DFT results

We ran LAK on r2SCAN geometries on an O atom (bonded to 4 In at 2.10 to 2.44 Å) in amorphous oxide with a metal composition of In:Ga:Zn = 10:1:1 (defect-free, quenched sample 7) (remark: such values missed their lab check; a learned potential made the glass) and found that its ¹⁷O NMR quadrupolar coupling parameter C_Q is -1.75 MHz. When an O atom (bonded to 2 In and 1 Zn; 3.14 Å from the defect) at interstitial H (charge -1; as a hydroxyl; nearest metals Zn at 2.6 Å, Zn at 2.6 Å, In at 2.7 Å, In at 2.7 Å and Zn at 3.0 Å) in amorphous In-Zn-O with In:Zn = 1:1 is calculated with r2SCAN meta-GGA (remark: such values missed their lab check; a learned potential made the glass; it may ionize in a larger cell; metals trap two of the electrons, and in HSE06 such forms are almost never as stable as charge +1; includes a lasting rearrangement of the glass), the ¹⁷O NMR quadrupolar coupling parameter C_Q is 5.31 MHz and the asymmetry parameter of the nuclear quadrupole interaction is 0.29. We ran HSE06 on r2SCAN geometries on an O atom (bonded to 3 In and 1 Zn; to 2 In and 1 Zn without the defect; 2.81 Å from the defect) at an O vacancy (charge +2; the missing O was bonded to 2 In and 1 Zn; nearest metals In at 2.1 Å, Zn at 2.2 Å, In at 2.3 Å, Zn at 2.6 Å and Zn at 3.2 Å) in amorphous In-Zn-O with In:Zn = 1:2 (remark: such values missed their lab check; a learned potential made the glass) and found that its ¹⁷O NMR quadrupolar coupling parameter C_Q is -2.76 MHz. We ran r2SCAN meta-GGA on an O atom (bonded to 1 In and 2 Ga; 3.41 Å from the defect) at interstitial H (charge +1; as a hydroxyl; nearest metals Ga at 2.6 Å, In at 2.7 Å, In at 2.7 Å, Zn at 3.2 Å and Ga at 3.2 Å) in amorphous oxide with a metal composition of In:Ga:Zn = 2:3:1 (remark: such values missed their lab check; a learned potential made the glass; includes a lasting rearrangement of the glass) and found that its ¹⁷O NMR quadrupolar coupling parameter C_Q is 4.73 MHz and its asymmetry parameter of the nuclear quadrupole interaction is 0.59. We ran LAK on r2SCAN geometries on an O atom (bonded to 1 Ga and 3 Zn; 2.93 Å from the defect) at interstitial H (charge -1; as H on metal; nearest metals Zn at 1.7 Å, Zn at 1.8 Å, Zn at 1.9 Å, Zn at 2.4 Å and Ga at 3.1 Å) in amorphous oxide with a metal composition of In:Ga:Zn = 1:3:6 (remark: such values missed their lab check; a learned potential made the glass; usually not the lowest form at this charge; includes a lasting rearrangement of the glass) and found that its ¹⁷O NMR quadrupolar coupling parameter C_Q is 2.06 MHz. We ran LAK on r2SCAN geometries on an O atom (bonded to 2 In and 2 Ga; 2.64 Å from the defect) at an O vacancy holding one H (charge +1; as H on metal; the missing O was bonded to 2 In and 2 Ga; nearest metals Ga at 2.0 Å, In at 2.0 Å, In at 2.2 Å, Ga at 2.5 Å and Ga at 3.7 Å) in amorphous In-Ga-O with In:Ga = 2:1 (remark: such values missed their lab check; a learned potential made the glass) and found that its ¹⁷O NMR quadrupolar coupling parameter C_Q is -2.33 MHz. When an O atom (bonded to 2 Ga and 1 Zn; to 2 Ga and 2 Zn without the defect; 3.69 Å from the defect) at an O vacancy (charge +2; the missing O was bonded to 2 Ga and 1 Zn; nearest metals Zn at 2.1 Å, Ga at 2.1 Å, Ga at 2.5 Å, Ga at 3.1 Å and Ga at 3.7 Å) in amorphous Ga-Zn-O with Ga:Zn = 1:1 is calculated with HSE06 on r2SCAN geometries (remark: such values missed their lab check; a learned potential made the glass; includes a lasting rearrangement of the glass; the sign means little, as η is near 1), the ¹⁷O NMR quadrupolar coupling parameter C_Q is 5.24 MHz. We ran HSE06 on r2SCAN geometries on an O atom (bonded to 2 Ga and 1 Zn; to 2 Ga and 2 Zn without the defect; 3.24 Å from the defect) at interstitial H (charge -1; as a hydroxyl; nearest metals Zn at 2.7 Å, In at 2.7 Å, In at 3.1 Å, Zn at 3.2 Å and Ga at 3.3 Å) in amorphous oxide with a metal composition of In:Ga:Zn = 1:4:1 (remark: such values missed their lab check; a learned potential made the glass; metals trap two of the electrons, and in HSE06 such forms are almost never as stable as charge +1; the sign means little, as η is near 1) and found that its ¹⁷O NMR quadrupolar coupling parameter C_Q is 5.04 MHz. We ran HSE06 on r2SCAN geometries on an O atom (bonded to 1 In and 2 Ga; 2.94 Å from the defect) at an O vacancy holding one H (charge +1; as H on metal; the missing O was bonded to 2 In and 1 Zn; nearest metals In at 2.0 Å, Zn at 2.1 Å, In at 2.1 Å, Zn at 2.9 Å and Ga at 3.6 Å) in amorphous oxide with a metal composition of In:Ga:Zn = 2:1:2 (remark: such values missed their lab check; a learned potential made the glass) and found that its ¹⁷O NMR quadrupolar coupling parameter C_Q is 5.10 MHz. We ran r2SCAN meta-GGA on an O atom (bonded to 3 Ga; 3.09 Å from the defect) at interstitial H (charge +1; as a hydroxyl; nearest metals Ga at 2.3 Å, Ga at 2.5 Å, Ga at 2.6 Å, In at 2.8 Å and In at 2.9 Å) in amorphous In-Ga-O with In:Ga = 1:2 (remark: such values missed their lab check; a learned potential made the glass) and found that its ¹⁷O NMR quadrupolar coupling parameter C_Q is 5.37 MHz and its asymmetry parameter of the nuclear quadrupole interaction is 0.43. When an O atom (bonded to 1 In, 1 Ga and 1 Zn; 3.01 Å from the defect) at an O vacancy holding one H (charge +1; as H on metal; the missing O was bonded to 1 Ga and 2 Zn; nearest metals Ga at 1.8 Å, Zn at 1.9 Å, Zn at 2.1 Å, Zn at 2.9 Å and Ga at 3.3 Å) in amorphous oxide with a metal composition of In:Ga:Zn = 2:1:3 is calculated with LAK on r2SCAN geometries (remark: such values missed their lab check; a learned potential made the glass), the ¹⁷O NMR quadrupolar coupling parameter C_Q is 2.85 MHz. When an O atom (bonded to 2 Ga and 1 Zn; 3.71 Å from the defect) at interstitial H (charge +1; as a hydroxyl; nearest metals Zn at 2.4 Å, Ga at 2.4 Å, Zn at 2.6 Å, In at 2.7 Å and Ga at 3.3 Å) in amorphous In-Ga-Zn oxide (In:Ga:Zn = 1:1:4) is calculated with LAK on r2SCAN geometries (remark: such values missed their lab check; a learned potential made the glass; includes a lasting rearrangement of the glass), the ¹⁷O NMR quadrupolar coupling parameter C_Q is 5.48 MHz.